- bixbyite indium sesquioxide (Ia-3), Hf–Mg complex (Hf_In–Mg_In), charge 0, on the In site with 6 O at 2.13 to 2.23 Å and the In site with 6 O at 2.18 Å, atom: O with 1 Hf at 2.12 Å, 2 In at 2.13 to 2.21 Å and 1 Mg at 2.20 Å, 2.1 Å from the defect: DFT (r2SCAN) net Bader charge on O in the ground state -1.36 e, defect-induced change in the Bader charge on oxygen -0.07 e
- monoclinic HfO2 (P21/c), Ca on Hf's site next to a vacancy of O, charge 0, on the O site with 3 Hf at 2.04 to 2.14 Å: DFT (r2SCAN) O Bader charge (one atom, 5.1 Å from the defect center) -1.33 e
- zircon (ZrSiO4), F–vacancy complex (F_O–V_O), in the q = +3 charge state: DFT (r2SCAN) partial charge q from Bader analysis of one O atom 3.2 Å away from the defect center, the higher in signed value of 2 types there -1.48 e, q_Bader(O) averaged over 2 atoms 3.3 Å from the defect center -1.48 e, O Bader charge (one atom, 3.5 Å from the defect center) -1.48 e, q_Bader(Si) averaged over 2 atoms 3.6 Å from the defect center 3.18 e, Zr Bader charge (one atom, 3.7 Å from the defect center) 2.77 e, Zr Bader charge (one atom, 3.8 Å from the defect center) 2.72 e
- alpha-aluminium oxide, Y–Y complex (Y_Al–Y_Al), charge 0, atom: O with 2 Al at 1.81 to 1.94 Å and 2 Y at 2.06 to 2.22 Å, 2.1 Å from the defect: DFT (r2SCAN) net Bader charge on O in the ground state -1.54 e, defect-induced change in the Bader charge on oxygen 0.13 e
- hydroxylated anatase TiO2(001), with 4.7 terminal OH per nm², O atom (bonded to C, and to Ti of the surface) of intact adsorbed EtCOOH, coverage 0.78 per nm²: r2SCAN on r2SCAN+rVV10 geometries (remark: the real surface's full reconstruction is left out) net Bader charge of the oxygen atom in the ground state -1.24 e, QTAIM charge of O in the presence of the core hole, including the hole's charge -0.73 e, screening electrons gained by the adsorbate with the core hole (Bader count, which overstates charge transfer) 0.20
- bare wurtzite ZnO(10-10), surface O atom (bonded to 3 Zn, and to Sn of the adsorbate; 0.1 Å below the adsorbate-free surface's top heavy atom) beside the adsorbed product of the step Sn(NMe2)4 → Sn(NMe2)3* + NMe2*, coverage 0.75 per nm²: r2SCAN on r2SCAN+rVV10 geometries (remark: the product may have lower forms) net Bader charge of the oxygen atom in the ground state -1.28 e, QTAIM charge of O in the presence of the core hole, including the hole's charge -0.81 e
- hexagonal La2O3(0001) hydroxylated to 10.0 OH groups/nm², O atom (bonded to C; accepting 3 H bonds from O) of intact adsorbed hexafluoroacetylacetone (enol), θ = 0.83 nm⁻²: r2SCAN on r2SCAN+rVV10 geometries (remark: one of several forms of this termination; the surface is metastable, as it has a lower form; a bond of the surface opens; a little less sure, as it converged slowly) QTAIM charge of O in the presence of the core hole, including the hole's charge -0.72 e, screening electrons gained by the adsorbate with the core hole (Bader count, which overstates charge transfer) 0.17
- bare β-Si3N4(0001), O atom (in C3H7O; bonded to C, and to Si of the surface) of reacted AlMe2(OiPr) (split into Al (on N), 2 × CH3 (on Si) and C3H7O (on Si)), coverage 0.67 per nm²: r2SCAN on r2SCAN+rVV10 geometries (remark: the surface is metastable, as it has a lower form; other products may be lower) net Bader charge of the oxygen atom in the ground state -1.44 e, QTAIM charge of O in the presence of the core hole, including the hole's charge -0.83 e, screening electrons gained by the adsorbate with the core hole (Bader count, which overstates charge transfer) 0.20
- p(2×2) asymmetric-dimer reconstruction of clean Ge(100), O atom (bonded to C; O-C 1.16 Å) of intact adsorbed dicobalt hexacarbonyl tert-butylacetylene, θ = 0.78 nm⁻²: r2SCAN on r2SCAN+rVV10 geometries (remark: partly dissociated, with a bond stretched by over 18%) net Bader charge of the oxygen atom in the ground state -1.15 e, QTAIM charge of O in the presence of the core hole, including the hole's charge -0.70 e, screening electrons gained by the adsorbate with the core hole (Bader count, which overstates charge transfer) 0.36
- amorphous SiO2 with 4.1 Si-CH3 per nm², O atom (in C12H28HfO4; bonded to C and Hf; one of 3 alike) of reacted Hf(OiPr)4 (split into C9H21HfO3 (on O) and C3H7O (on Si)), coverage 0.34 per nm²: r2SCAN on r2SCAN+rVV10 geometries (remark: one small patch, and a learned potential made the glass; other products may be lower) net Bader charge of the oxygen atom in the ground state -1.24 e, QTAIM charge of O in the presence of the core hole, including the hole's charge -0.72 e, screening electrons gained by the adsorbate with the core hole (Bader count, which overstates charge transfer) 0.11, peak-to-peak variation of the initial-state oxygen 1s shift among like atoms 0.20 eV
- hydroxylated monoclinic ZrO2(-111), with 4.5 bridging OH per nm², surface O atom (bonded to 2 Zr, and to Zr of the adsorbate; 0.4 Å below the adsorbate-free surface's top heavy atom) beside the adsorbed product of the step O-H* + O-Zr(NMe2)3* → (O)2Zr(NMe2)2* + HNMe2 (earlier: Zr(NMe2)4 binds at O-H and loses NMe2 as HNMe2), coverage 0.75 per nm²: r2SCAN on r2SCAN+rVV10 geometries (remark: the product may have lower forms) net Bader charge of the oxygen atom in the ground state -1.29 e, QTAIM charge of O in the presence of the core hole, including the hole's charge -0.80 e
- GaN(0001), with OH on three in four of the top Ga atoms and H2O on the rest, surface O atom (bonded to Ga, and to Si of the adsorbate; level with the adsorbate-free surface's top heavy atom) beside the adsorbed product of the step O-H* + Si2Cl6 → O-Si(SiCl3)Cl2* + HCl (SiCl3 = trichlorosilyl), coverage 0.95 per nm²: r2SCAN on r2SCAN+rVV10 geometries (remark: the slab has an unscreened polarization field; the surface is metastable, as it has a lower form; the product may have lower forms) net Bader charge of the oxygen atom in the ground state -1.50 e, QTAIM charge of O in the presence of the core hole, including the hole's charge -0.86 e
- elemental silicon (P63/mmc), substitutional O on the Si site at the I3 (T2) (0001) stacking fault, in the q = 0 charge state: r2SCAN (VASP) net atomic charge of O from Bader analysis, site nearest the fault plane -1.7 e, d_min(O–Si) at the site closest to the fault plane 1.692 angstrom, distance of the O atom from its nominal position when occupying the site nearest the fault plane 1.07 angstrom, oxygen Bader net charge away from the fault (bulk-like site) -1.7 e, minimum O–Si distance far from the fault plane 1.691 angstrom, off-center displacement of O far from the fault 1.00 angstrom
- ordered Hf0.5Zr0.5O2 (Pc), Sr–Sr complex (Sr_Hf–Sr_Hf), ferroelectric orthorhombic phase with alternating (001) planes of Hf and Zr, q = -2: DFT (r2SCAN) O Bader charge (one atom, 1.5 Å from the defect center) -0.72 e, O Bader charge (one atom, 2.0 Å from the defect center) -1.32 e, O Bader charge (one atom, 2.3 Å from the defect center) -1.32 e, O Bader charge (one atom, 2.7 Å from the defect center) -0.78 e, O Bader charge (one atom, 2.8 Å from the defect center) -1.33 e, O Bader charge (one atom, 2.9 Å from the defect center) -1.34 e
- β-gallia (C2/m), Li–vacancy complex (Li_Ga–V_O), charge -2, on the O site with 3 Ga at 1.84 to 1.94 Å and the Ga site with 6 O at 1.94 to 2.07 Å, atom: O with 2 Ga at 1.79 to 1.87 Å and 1 Li at 1.96 Å, 2.0 Å from the defect: DFT (r2SCAN) (remark: the vacancy's electrons may be shared out unevenly) net Bader charge on O in the ground state -1.32 e, defect-induced change in the Bader charge on oxygen -0.02 e